{"compound": "CsAgO2", "space_group": "C2/c", "method": "DFT-PBEsol", "calculated energy gap [eV]": 1.27}